compound  space group  method  remark  ΔE_mix vs. P63/mmc Cs3OI and P63/mmc Cs3OCl [meV/atom]
hexagonal ordered Cs3OI0.5Cl0.5  No. 187  PBE+D3  doubtful: it includes the strain energy of another functional's geometry  9.370